Task: estimate the TM result for P substituting for Sn (site 1 of 2) in CsMgRbSn (Amm2, no. 38) (1 in 8) (remark: doubtful: it includes the strain energy of another functional's geometry).
Answer: substitutional energy -0.45 eV

Task: estimate the GAM result for MgScPtCu (F-43m).
Answer: electronic DOS in a window of about ±0.4 eV centered on the Fermi energy 0.620 states/eV per atom

Task: estimate the DFT-HSE06 result for the (11-20) surface of Hf2CSn (R3m) (9.9 Å film) (remark: doubtful: it includes the strain energy of another functional's geometry).
Answer: surface energy 2.20 J/m2

Task: estimate the DFT-PBEsol result for AgBr3Mn (C2/m, no. 12).
Answer: largest atomic spin magnetic moment 4.472 Bohr magnetons

Task: estimate the HISS result for Al13Ge2P10Sb5 (C2, no. 5) (far pair) (remark: doubtful: it includes the strain energy of another functional's geometry).
Answer: pair interaction energy E_int (negative values indicate attraction) -0.247 eV

Q: What does DFT (LDA) give for AgCdGaSe2Te (Cc, no. 9) (remark: doubtful: it includes the strain energy of another functional's geometry)?
A: The ΔE_mix vs. Cc AgCdGaTe3 and Cc AgCdGaSe3 is 10.71 meV per atom.

Q: What does OFR2 give for a (010)-oriented surface of BiGa2In6 (C2/m, no. 12) (9.4 Å film)?
A: The work function φ is 3.94 eV.

Q: What does PET-OMAD-S (machine-learned potential) give for AgAl3Ga2 (C2/m, no. 12)?
A: The heat of formation is 0.00 eV atom⁻¹.

Task: estimate the DFT-HSE06 result for a (10-10)-oriented surface of Ga3NiSn2Y3 (P-62m, no. 189) (12.4 Å film).
Answer: theoretical band-gap energy 0.00 eV

Task: estimate the GAM result for a (110)-oriented surface of LaTaO4 (lanthanum tantalate) (Cmc21, no. 36) (7.6 Å film).
Answer: EA 2.48 eV

Q: What does r2SCAN+SOC give for Ga6P2As3Sb (Pmm2)?
A: The theoretical largest energy gap near the Fermi level is 0.691 eV and the theoretical energy gap between occupied and unoccupied states is 0.691 eV.

Q: What does DFT-HSE06 give for a (11-20)-oriented surface of Ag2CaLi2P2 (R-3m, no. 166) (10.6 Å film)?
A: The EA is 3.78 eV.

Task: estimate the DFT-PBEsol result for a (100)-oriented surface of Cu2GeSTe2 (Imm2, no. 44) (6.2 Å film).
Answer: surface energy 0.42 J/m2

Q: What does MACE-MPA-0+D3(BJ) (machine-learned potential) give for a neutral Ga vacancy (site 2 of 2) in LiAgGa2S4 (I-4) (32-atom cell, from the pure elements)?
A: The E_form is 4.96 eV.

Task: estimate the r2SCAN+D3(BJ)-ATM result for Bi2O6Se (Ccce, no. 68).
Answer: electron band mass 0.48 m_e

Task: estimate the MACE-MPA-0 (machine-learned potential) result for MoRu2 (P63/mmc, no. 194).
Answer: heat of formation 0.06 eV atom⁻¹